PET-OMAD-S (machine-learned potential) gives TaSi6C7 (space group R3m) an elastic constant C44 of 55.12 GPa and a Poisson's ratio (Hill average) of 0.282.
PET-MAD-S 1.6 (machine-learned potential) predicts that the Ba-Ag-In compound Ba2Ag6In (space group #164) has an elastic constant C44 of 20.19 GPa, a highest zone-centre vibration of the computed cell of 122.7 cm⁻¹, a Poisson's ratio (Hill average) of 0.384, a longitudinal speed of sound in a polycrystal of 2.839 km/s, a transverse speed of sound in a polycrystal of 1.234 km/s and an elastic Debye temperature of 142.0 K.
MACE-MPA-0 (machine-learned potential) predicts that Co3Cu4 (space group R3m) has an elastic constant C44 of 52.60 GPa, a Poisson's ratio (Hill average) of 0.311, a longitudinal speed of sound in a polycrystal of 5.210 km/s, a transverse speed of sound in a polycrystal of 2.727 km/s and an elastic Debye temperature of 402.3 K.
HSE06 hybrid DFT gives tetragonal SrCsCl3 an elastic constant C44 of 8.16 GPa, a Poisson's ratio (Hill average) of 0.294, a longitudinal speed of sound in a polycrystal of 3.368 km/s, a transverse speed of sound in a polycrystal of 1.820 km/s and an elastic Debye temperature of 183.0 K.
GFN1-xTB (tight binding) predicts that Ti4MoC5 (titanium molybdenum carbide) (space group #166) has an elastic constant C44 of 130.3 GPa and a Poisson's ratio (Hill average) of 0.269.
SevenNet-l3i5 (machine-learned potential) predicts that SnNb4C2P (space group #187) has an elastic constant C44 of 58.37 GPa, a Poisson's ratio (Hill average) of 0.342, a longitudinal speed of sound in a polycrystal of 5.758 km/s, a transverse speed of sound in a polycrystal of 2.823 km/s and an elastic Debye temperature of 382.9 K.
MACE-MPA-0 (machine-learned potential) gives BaMnNiP2 (barium manganese nickel phosphide) (space group #119) an elastic constant C44 of 43.96 GPa, a Poisson's ratio (Hill average) of 0.246, a longitudinal speed of sound in a polycrystal of 4.692 km/s, a transverse speed of sound in a polycrystal of 2.723 km/s and an elastic Debye temperature of 339.6 K.
MACE-MPA-0+D3(BJ) (machine-learned potential) gives NaLiBeGeSe4 (space group I-4) an elastic constant C44 of 24.81 GPa, a highest zone-centre vibration of the computed cell of 497.3 cm⁻¹, a Poisson's ratio (Hill average) of 0.333, a longitudinal speed of sound in a polycrystal of 3.807 km/s, a transverse speed of sound in a polycrystal of 1.905 km/s and an elastic Debye temperature of 226.8 K.
PET-OMat-S (machine-learned potential) gives Hf3Pt2NiAl3 (space group P-62m) an elastic constant C44 of 100.5 GPa, a Poisson's ratio (Hill average) of 0.311, a longitudinal speed of sound in a polycrystal of 4.535 km/s, a transverse speed of sound in a polycrystal of 2.375 km/s and an elastic Debye temperature of 307.7 K.
DFT (PBEsol) gives CaFe2BiO6 (calcium iron bismuth oxide) (space group #146) (remark: doubtful) an elastic constant C44 of 68.05 GPa and a Poisson's ratio (Hill average) of 0.303.
EAM (force field) gives the Mo-Co-Al compound Mo3Co3Al2 (space group #155) an elastic constant C44 of 58.87 GPa, a Poisson's ratio (Hill average) of 0.339, a longitudinal speed of sound in a polycrystal of 5.325 km/s, a transverse speed of sound in a polycrystal of 2.627 km/s and an elastic Debye temperature of 357.6 K.
PET-MAD-S 1.6 (machine-learned potential) predicts that Ti2NbSi2 (titanium niobium silicide) (space group #127) has an elastic constant C44 of 106.4 GPa, a Poisson's ratio (Hill average) of 0.215, a longitudinal speed of sound in a polycrystal of 7.271 km/s, a transverse speed of sound in a polycrystal of 4.383 km/s and an elastic Debye temperature of 580.9 K.
PET-OMAD-S (machine-learned potential) predicts that the Sc-Hf-Zr compound ScHf2Zr4 (space group #166) has an elastic constant C44 of 27.42 GPa, a Poisson's ratio (Hill average) of 0.335, a longitudinal speed of sound in a polycrystal of 3.901 km/s, a transverse speed of sound in a polycrystal of 1.945 km/s and an elastic Debye temperature of 230.6 K.
MACE-MPA-0 (machine-learned potential) gives Zr3Ti3CoSe2 (zirconium titanium cobalt selenide) (space group #189) an elastic constant C44 of 81.54 GPa and a Poisson's ratio (Hill average) of 0.320.
PET-OMAD-S (machine-learned potential) predicts that the Pt-Ag compound Pt3Ag5 (space group #123) has an elastic constant C44 of 55.20 GPa, a Poisson's ratio (Hill average) of 0.365, a longitudinal speed of sound in a polycrystal of 3.796 km/s, a transverse speed of sound in a polycrystal of 1.749 km/s and an elastic Debye temperature of 233.1 K.
HSE06 hybrid DFT gives Cs4MgAs2 (cesium magnesium arsenide) (space group #166) an elastic constant C44 of 3.26 GPa, a Poisson's ratio (Hill average) of 0.310, a longitudinal speed of sound in a polycrystal of 2.311 km/s, a transverse speed of sound in a polycrystal of 1.214 km/s and an elastic Debye temperature of 110.3 K.